Calculated properties

## corundum-type In2S3 (0001) surface, 11.9 Å thick
r2SCAN+rVV10 results
electron affinity: 5.88 eV

## SnSi4C3Ge2 [R3m], phosphorus dopant on a germanium site (PGe) (site 1 of 2), 1 of 8 replaced
PBE results
density of states within about 0.4 eV of the Fermi level: 0.149 states/eV per atom

## orthorhombic WP2 (010) surface, 22.2 Å thick
revPBE results
work function: 4.76 eV

## LuAlGa2O6 [Cm]
MACE-MPA-0+D3(BJ) (machine-learned potential) results
transverse speed of sound in a polycrystal: 3.042 km/s
elastic Debye temperature: 451.3 K

## ZrSiTe [P4/nmm], sheet, 1 layer
r2SCAN+D3(BJ) results
remark: doubtful
work function: 4.85 eV

## SrZn2Si2 (010) surface [Imm2], 6.6 Å thick
MACE-MPA-0 (machine-learned potential) results
surface energy: 0.64 J/m²

## NbP (100) surface [I41md], 10.0 Å thick
WC results
work function: 4.60 eV

## In16Se5S7 [Pm]
HSE06 results
remark: doubtful: the step to a band edge, which was taken from another method's bands, may not hold here
computed band gap: 0.54 eV

## rhombohedral MoS2
PBE+D2 results
computed band gap: 0.76 eV

## ZrO2 (100) surface [P42/nmc], 3.6 Å thick
PBE results
mean distance to the nearest neighbour: 1.997 Å
distance between the film's outermost nuclei: 1.893 Å
shortest distance between two atoms: 1.997 Å

## LiGaS2 (11-20) surface [R3m], 9.0 Å thick
HSE06@PBE results
electron affinity: 3.79 eV

## Ti3MoCo8 [P-4m2]
SevenNet-l3i5 (machine-learned potential) results
volume: 12.2 Å³ per atom